DFT results

| compound | space group | case | functional | remark | result |
|---|---|---|---|---|---|
| tetragonal ordered Zr₀.₈Ti₀.₂In | P4/mmm | neutral Zr-site vacancy (site 2 of 2), supercell size: 40 atoms | PBEsol | - | DOS near EF (about ±0.4 eV) 0.704 states/eV per atom |
| tetragonal Hf₃Si₂ | P4/mbm | - | r2SCAN+SOC | - | DOS near EF (about ±0.4 eV) 0.618 states/eV per atom |
| orthorhombic PdAu₃ | Pmm2 | neutral H interstitial, supercell size: 32 atoms | HSE12s | - | DOS near EF (about ±0.4 eV) 0.232 states/eV per atom |
| cubic V₇Pd | Im-3m | - | HISS | doubtful: the average over energy may be far from the value at the Fermi level itself, and can even change the other way | DOS near EF (about ±0.4 eV) 0.753 states/eV per atom |
| monoclinic ordered HfTaTe₀.₅S₁.₅Se₂ | Cm | - | LDA | - | DOS near EF (about ±0.4 eV) 0.408 states/eV per atom |
| orthorhombic Pt₃Ag₅ | Cmmm | - | HSE06 | - | DOS near EF (about ±0.4 eV) 0.331 states/eV per atom; VRH shear modulus G 38.03 GPa; Young's modulus (Voigt–Reuss–Hill average) 104.5 GPa; Hill-averaged Poisson ratio 0.374; longitudinal sound velocity vl (polycrystalline) 3.661 km/s; transverse sound velocity vt of the polycrystalline aggregate 1.641 km/s |
| rhombohedral B₇N₅P₂ | R3m | - | HSE06 | - | DOS near EF (about ±0.4 eV) 0.034 states/eV per atom |
| trigonal Pd₂Si (palladium silicide) | P31m | Cd-for-Pd substitution (11-fold site), 1 in every 18 substituted | LDA | - | DOS near EF (about ±0.4 eV) 0.168 states/eV per atom |
| tetragonal Pd₁₂CuSb₃ | P4/mmm | - | r2SCAN | - | DOS near EF (about ±0.4 eV) 0.496 states/eV per atom |
| orthorhombic SrPtCuAl₅ | Imm2 | neutral antisite Al on the Pt sublattice, supercell size: 32 atoms | optB88-vdW | - | DOS near EF (about ±0.4 eV) 0.274 states/eV per atom |
| cubic AgGa₇ | Fm-3m | neutral H interstitial, supercell size: 32 atoms | PBEsol | doubtful | DOS near EF (about ±0.4 eV) 0.393 states/eV per atom |
| rhombohedral MnGa₄ | R-3m | Al-for-Ga substitution, 1 in every 24 substituted | r2SCAN | - | DOS near EF (about ±0.4 eV) 0.243 states/eV per atom; net spin magnetisation per cell 0.000 μB; largest single-site spin moment (m_max) 1.798 μB |
| triclinic In₆As₅Sb | P-1 | Ge-for-As substitution (site 2 of 3), 1 in every 10 substituted | HSE06 | - | DOS near EF (about ±0.4 eV) 0.425 states/eV per atom |
| orthorhombic LaYSi₂ | Amm2 | - | r2SCAN+D3(BJ) | - | DOS near EF (about ±0.4 eV) 0.604 states/eV per atom; enthalpy of mixing ΔH_mix from the Cmcm end members LaSi and YSi 41.85 meV atom⁻¹ |
| L12 MnNi₃ | Pm-3m | Pd-for-Ni substitution, 1 in every 24 substituted | HSE06 | - | DOS near EF (about ±0.4 eV) 0.305 states/eV per atom; spin polarisation in the vicinity of the Fermi level -23.24 %; net spin magnetisation per cell 46.09 μB; largest single-site spin moment (m_max) 3.877 μB |
| rhombohedral Hf₂MoFe₃ | R-3m | - | r2SCAN | not the ground state | DOS near EF (about ±0.4 eV) 0.678 states/eV per atom; spin polarisation in the vicinity of the Fermi level 19.89 %; largest single-site spin moment (m_max) 2.412 μB |
| orthorhombic ordered Ta₀.₅Nb₁.₅C | Pmn2₁ | neutral antisite Nb on the Ta sublattice, supercell size: 24 atoms | PBEsol | - | DOS near EF (about ±0.4 eV) 0.436 states/eV per atom |
| monoclinic SrPt₃P | C2/m | La-for-Sr substitution, 1 in every 6 substituted | HSE06 | doubtful: the cells may differ in a second way, such as a distortion that only some of them made, so their differences needn't come from the stated change | DOS near EF (about ±0.4 eV) 0.260 states/eV per atom |
| orthorhombic BaNiGa₂ | Cmcm | Ag-for-Ni substitution, 1 in every 8 substituted | HSE12 | - | DOS near EF (about ±0.4 eV) 0.390 states/eV per atom |
| NbW2Mo8 | C2/m | - | r2SCAN | - | DOS near EF (about ±0.4 eV) 0.512 states/eV per atom |
| B2 TiRu | Pm-3m | Nb-for-Ru substitution, with 12.5% niobium | PBEsol | - | DOS near EF (about ±0.4 eV) 0.591 states/eV per atom |
| hexagonal MgAg₆Bi | P-6m2 | In-for-Mg substitution, 1 in every 6 substituted | r2SCAN+SOC | - | DOS near EF (about ±0.4 eV) 0.307 states/eV per atom |
| Zr2PtGe2 | P4/mbm | - | optB88-vdW | doubtful: the average over energy may be far from the value at the Fermi level itself, and can even change the other way | DOS near EF (about ±0.4 eV) 0.492 states/eV per atom |
| Ti4O5 | I4/m | - | r2SCAN | - | DOS near EF (about ±0.4 eV) 0.481 states/eV per atom |